DFT results

formula, space group, case, functional, result, expt.
Ni2B, I4/mcm, -, "MACE-MPA-0 (a learned potential that was trained on PBE), at its own relaxed structure and not DFT's", formation energy -0.29 eV per atom, "formation enthalpy = -63.8 kJ/mol (tetragonal, 298 K)"
spinel MnFe2O4, Fd-3m, -, optB88-vdW, bulk modulus 158 GPa, bulk modulus = 185 GPa (spinel)
C15 Laves phase CeIr2, -, -, vdW-DF-cx, spin moment of Ce 0.00 μB, -
tetragonal BiOI, P4/nmm, on the r2SCAN+rVV10 structure, HLE17, calculated least direct gap 2.35 eV, "smallest direct gap = 1.94 eV (298 K, optical absorption)"